First-principles data

DFT (r2SCAN) gives Ca$_{2}$Ga$_{7}$Ge (space group P-4m2) a nearest-neighbour Ga–Ga distance of 2.44 Å, a d$_{NN}$(Ga–Ge) of 2.60 Å and a d$_{NN}$(Ca–Ga) of 3.34 Å. DFT (r2SCAN) gives Sc$_{3}$Hf$_{2}$NbN$_{6}$ (space group C2/m) a d$_{NN}$(Hf–N) of 2.22 Å, a d$_{NN}$(Sc–N) of 2.23 Å and a d$_{NN}$(Nb–N) of 2.25 Å. DFT (r2SCAN) gives HgCr$_{2}$Se$_{3}$S (space group Imm2) a d$_{NN}$(Cr–S) of 2.44 Å, a d$_{NN}$(Cr–Se) of 2.54 Å, a d$_{NN}$(Hg–S) of 2.55 Å and a d$_{NN}$(Hg–Se) of 2.60 Å. DFT (r2SCAN) gives La3RuGa (space group Pnma) a d$_{NN}$(La–Ru) of 2.47 Å and a d$_{NN}$(Ru–Ga) of 2.81 Å.